Computed values

C<sub>6</sub>H<sub>18</sub>Si<sub>2</sub>Po (C2/c) | rVV10 | bulk modulus 10 GPa
Mn2Fe3Al4 (P-3m1), at 8 GPa | HSE06 (remark: doubtful) | density of states within about 0.2 eV of the Fermi level 0.192 states/eV per atom | spin polarisation near the Fermi level 21.83 % | largest spin moment on one atom 3.400 μB
Ba3SrTa2O9 (P63/m), +2.4% biaxial strain in the (0001) plane | PBEsol | computed band gap 3.9 eV
InGa4AlP6 (Pmm2), +2% uniaxial strain along [001] | GFN1-xTB (tight binding) | volume 23 Å³/atom